Simulation summary

compound, space group, system, theory, theoretical band gap [eV]
NaAg3TiTe4, P-43m, -, r2SCAN, 1.26
FeIrPt6, I4/mmm, +2% biaxial strain in the (001) plane, r²SCAN+SOC, 0.00
Sn2InPd3, P-6m2, at p = 1 GPa, HSE06, 0.00
IrMoTaV, F-43m, -, MS-B86bl, 0.00